{"formula": "Sr3BiBr3", "sg": "I4132, cubic", "xc": "HSE06", "computed band-gap energy [eV]": 1.97}
{"formula": "NaBi5Ta4O18", "sg": "Cm, monoclinic", "xc": "HSE06", "computed smallest direct band-gap energy Eg,dir [eV]": 4.37, "computed Eg (with SOC) [eV]": 3.86, "volumetric mass density [g/cm^3]": 9.02, "energy above the lowest-energy combination of other phases [meV atom⁻¹]": 4}
{"formula": "Ni5Cu2Sb", "sg": "I4/mmm", "xc": "r2SCAN", "compression modulus [GPa]": 192}
{"formula": "KLaSiS4", "sg": "P21, monoclinic", "xc": "r2SCAN", "volumetric mass density [g/cm^3]": 3.02, "energy above the lowest-energy combination of other phases [meV atom⁻¹]": -48, "cohesive energy per atom [eV per atom]": 4.73, "experimental value": "KLaSiS4 (monoclinic): density 3.127 g/cm³ (single crystal, from X-ray cell)"}